DFT results

## TaRu5Si4 in P4/mmm
PET-MAD-S 1.6 (machine-learned potential) results
B$_{0}$: 225 GPa

## tetragonal Sn2Mn2Y in I4/mmm, No. 139, in the unit cell of YMn2Ge2
r2SCAN results
net spin moment: 1.36 Bohr magnetons per atom

## S$_{3}$SeSi$_{4}$Zr$_{4}$ in I4mm
LDA results
E$_{f}$: -1.35 eV per atom

## Au$_{2}$RhZn$_{3}$ in P4/mmm
r2SCAN results
average DOS within approximately ±0.4 eV of the Fermi level: 0.252 states/eV per atom

## Pb$_{2}$SeSn$_{2}$Te$_{3}$ in R$\bar{3}$m
MACE-MPA-0 (machine-learned potential) results
atomic volume: 32.7 Å³/atom

## Mg2Zn4S3Se3 in P2/m
EV93 results
remark: doubtful: the gap is so narrow that the bands may be inverted
electron effective mass m*: 0.25 m₀

## double perovskite La$_{2}$LiNbO$_{6}$, (001) in-plane biaxial strain of +1%, no out-of-plane cell relaxation
r2SCAN results
softest optical mode frequency at q = 0 (negative if unstable): 62.15 cm⁻¹
average ε$_{∞}$: 4.550
isotropically averaged refractive index n(λ → ∞): 2.133

## ordered Mg$_{0.6}$Zn$_{0.4}$ in P$\bar{3}$m1
HSE06 results
average DOS within approximately ±0.2 eV of the Fermi level: 0.196 states/eV per atom

## GaLiSi in P6$_{3}$/mmc
HSE06 results
E$_{f}$: -0.09 eV per atom

## Al$_{4}$Se$_{2}$SiSn in I$\bar{4}$
PBEsol results
E$_{f}$: -0.22 eV per atom

## CaMgS$_{2}$ in Cmcm
LDA results
remark: doubtful
hole effective mass (harmonic mean over directions): 0.480 m₀

## TaMnIrRh in Pmmm
HSEsol results
remark: doubtful: it relaxed to a cell whose proportions differ from the given one's by over 8%
average DOS within approximately ±0.4 eV of the Fermi level: 0.320 states/eV per atom
spin polarization around the Fermi energy: -68.73 %
max. Γ phonon freq. (computed cell): 264.7 cm⁻¹
maximum atom-resolved spin moment: 4.070 μB
TaMnIr$_{2}$–TaMnRh$_{2}$ mixing energy (P4/mmm endmembers as reference): -5.413 meV per atom

## SrS4 in P2/m
MACE-MPA-0 (machine-learned potential) results
remark: doubtful; without LO-TO splitting
ω$_{max}$(Γ): 468 cm⁻¹

## AgAuRhSc in Pmmm
r2SCAN results
E$_{f}$: -0.60 eV per atom

## WNi2 in Immm
RPA@r²SCAN results
E$_{f}$: -0.01 eV per atom

## AlCuGa$_{2}$La in I$\bar{4}$m2
PBEsol results
remark: without LO-TO splitting
ω$_{max}$(Γ): 295 cm⁻¹